1. AgCa3Si3 [C2/m, monoclinic], (20-1) slab: r2SCAN (remark: on (20−1), next to Ca and Si, at a higher saddle than the lowest, with the bond at 1.26 Å) transition-state energy E_TS for dissociative adsorption of N2 (r²SCAN) 0.90 eV
2. Al12Ti [Cmmm, orthorhombic], (1131) slab: r2SCAN (remark: on (1 13 1), next to Al and Ti, at a higher saddle than the lowest, with the bond at 1.22 Å) transition-state energy E_TS for dissociative adsorption of N2 (r²SCAN) 0.58 eV
3. LaNiSnSr [Pnma, orthorhombic], (101) slab: r2SCAN (remark: on (101), next to La and Sr, at a higher saddle than the lowest, with the bond at 1.18 Å) transition-state energy E_TS for dissociative adsorption of N2 (r²SCAN) -0.62 eV
4. GeSi3TiZr [C2, monoclinic], (100) slab: r2SCAN (remark: on (100), next to Si, Ti and Zr, at a higher saddle than the lowest, with the bond at 1.90 Å) transition-state energy E_TS for dissociative adsorption of N2 (r²SCAN) 0.07 eV
5. Bi3Sc4Te [Cmmm, orthorhombic], (010) slab: r2SCAN (remark: on the Sc2BiTe side of (010), next to Bi and Sc, at a higher saddle than the lowest, with the bond at 1.36 Å) transition-state energy E_TS for dissociative adsorption of N2 (r²SCAN) 1.850 eV